DFT results

C4 Cs1 O4 Rb3 (Amm2) by revTPSS (remark: doubtful: it includes the strain energy of another functional's geometry) -> mixing energy relative to CsCO and RbCO in the I4/mmm structure 6.037 meV/atom